Computed values

formula	space group	system	theory	remark	formation energy [eV/atom]	experiment
HfZrO₄	No. 88	-	GGA-PBE	doubtful: it includes the strain energy of another functional's geometry	-3.48	-
wurtzite CdTe	P63mc	started as Cmc21	r2SCAN+D3(BJ)	-	-0.52	CdTe (zincblende, F-43m): formation enthalpy = -0.479 eV/atom
LaScAl₂O₆	No. 123	-	MACE-MPA-0 (machine-learned potential)	-	-3.23	-
MoReTe4	-	sheet	PET-OMAD-S (machine-learned potential)	-	-0.02	-
tetragonal ZrO₂	-	-	r²SCAN	doubtful: it includes the strain energy of another functional's geometry	-3.74	ZrO2 (monoclinic, P21/c): formation enthalpy = -258.5 kcal/mol (298 K)
InB₂N₂P	No. 156	-	GGA-PBEsol	-	0.00	-
HfZrF₈	No. 21	-	PBE+D3(BJ)	-	-3.65	-
Y2C3	I-43d	-	PET-OMat-S (machine-learned potential)	-	-0.34	-
Li₄ZrO₄	No. 63	-	GGA-PBE	doubtful: it includes the strain energy of another functional's geometry	-2.40	Li4ZrO4 (phase not stated): formation enthalpy = -567 kcal/mol (single crystal, 298 K)
Ta3VC4	Pmmm	-	r²SCAN	-	-0.66	-
Sr₂HfTiO₆	No. 123	-	GGA-PBEsol	-	-3.36	-
CdP₂SnS₆	No. 148	100% unlike-species pairs, R3̄ ordering	SCAN	doubtful: it includes the strain energy of another functional's geometry	-0.44	-
ZrNiSi₂	No. 123	-	GGA-PBEsol	-	-0.57	-
CaFe₂PbO₆	No. 123	-	GGA-PBE	-	-1.55	-
NaAs	No. 123	-	LDA+SOC	doubtful: it includes the strain energy of another functional's geometry	-0.26	NaAs (P212121): formation enthalpy = -96.2 kJ/mol (single crystal, 298.15 K)
Y4AlN5	R-3m	-	MACE-MPA-0 (machine-learned potential)	-	-1.52	-
Nb₂CSi	No. 166	-	optB86b-vdW	doubtful: it includes the strain energy of another functional's geometry	-0.46	-
SnPb₄Si	No. 156	-	MACE-MPA-0 (machine-learned potential)	-	0.31	-
ScTi₂BiO₆	No. 146	-	GGA-PBEsol	-	-2.67	-
HfTi₃C₄	No. 12	-	r²SCAN	-	-1.04	-
AgCuV₂O₄	No. 8	-	PBE+U	-	-1.81	-
Fe3CoNi8	P2/m	-	GGA-PBE	-	-0.08	-
FeCo3Pt2	P3m1	-	GGA-PBEsol	-	0.06	-
HfZrVS6	P3m1	-	PBE+D3(BJ)	-	-1.38	-
SiPb	No. 194	-	optB86b-vdW	-	0.56	-
Bi₃SbTe₆	-	two-dimensional crystal	PET-OMAD-S (machine-learned potential)	-	-0.18	-
AsCuS2	P3m1	-	GGA-PBEsol	-	-0.17	-
Au₇GeSi	No. 156	-	GGA-PBEsol	doubtful: it includes the strain energy of another functional's geometry	0.08	-
CuBiO2	P4mm	-	PBE+D3(BJ)	-	-0.70	-
PtCu₃Sn₄	No. 10	-	PET-OMAD-S (machine-learned potential)	-	-0.20	-
CaHg2Bi2	P-3m1	-	PET-OMAD-S (machine-learned potential)	-	-0.31	-
LiAlCl₂Br₂	No. 8	-	PET-OMAD-S+D3(BJ) (machine-learned potential)	-	-1.62	-